Ga2InPAs2 in I-4m2, (100) surface, 8.1 Å film
functional: PBE+D3(BJ)
electron affinity: 3.88 eV

C49 titanium disilicide in Cmcm, orthorhombic, (001) slab, 3.6 Å slab
functional: PET-MAD-S 1.6 (machine-learned potential)
surface formation energy: 1.76 J m⁻²

BPS4 in I-4, (100) surface, 5.3 Å film
functional: PBE0@PBE
electron affinity: 2.72 eV

monoclinic PbCdHgSeTe₂ in Cm, monoclinic
functional: LAK
remark: doubtful: it includes the strain energy of another functional's geometry
E_form: -0.36 eV/atom

Y2ScInGa2N6 in Cm
functional: GGA-PBEsol
direction-averaged hole mass m_h (harmonic mean): 0.622 m_0

orthorhombic ZrTiSi₂ (zirconium titanium silicide) in Pmn2₁, orthorhombic, (100) slab, 3.7 Å slab
functional: optB88-vdW
calculated band gap: 0.00 eV

Mg3ZnSn2O8 in Pm
functional: r²SCAN
direction-averaged hole mass m_h (harmonic mean): 3.767 m_0

L10 titanium monoaluminide, (110) slab, 8.0 Å slab
functional: DFT-LDA
vacuum work function: 4.13 eV

orthorhombic NaSi₂N₃ in Cmc2₁, orthorhombic, Cd on the Na site (CdNa), 25% Cd substitution
functional: PBEsol+D3(BJ)
remark: doubtful
net spin magnetisation per cell: 0.183 μB
maximum local spin moment: 0.042 μB

elemental silicon-II, (001) slab, 4.6 Å slab
functional: GGA-PBEsol
⟨d_NN⟩: 2.409 Å
z_max − z_min of the slab's atomic positions: 2.888 Å
minimum distance between any two atoms: 2.381 Å

orthorhombic intermetallic CuIrAl in Pmmm, orthorhombic, neutral vacancy on the Al sublattice (VAl), 24-site supercell, all Δμ = 0 relative to the elemental phases
functional: GGA-PBE
remark: doubtful: it includes the strain energy of another functional's geometry
ΔE_f: 3.16 eV

orthorhombic SiCO₄ in C222₁, orthorhombic
functional: GGA-PBEsol
length of lattice vector a: 6.256 Å
length of lattice vector b: 6.260 Å
c-axis length: 6.225 Å

InGa2AlO6 in Cm, neutral Al-on-Ga antisite (6-fold site), 30-atom cell, from the pure elements
functional: vdW-DF
remark: doubtful: it includes the strain energy of another functional's geometry
ΔE_f: -3.51 eV

B20 NiSi in P213, (001) surface, 6.8 Å film
functional: GGA-PBE
⟨d_NN⟩: 2.325 Å
z_max − z_min of the slab's atomic positions: 5.355 Å
minimum distance between any two atoms: 2.293 Å

epsilon-Cu3Sn in Pmmn, Bi substituting for Sn, 25% Bi
functional: rSCAN
near-Fermi-level density of states (DOS, window half-width ≈ 0.4 eV): 0.241 states/eV per atom

hexagonal Ge₃Si₃N₈ in P-6, hexagonal, neutral vacancy on the Ge sublattice (VGe), 42-site supercell, all Δμ = 0 relative to the elemental phases
functional: GGA-PBEsol
ΔE_f: 9.38 eV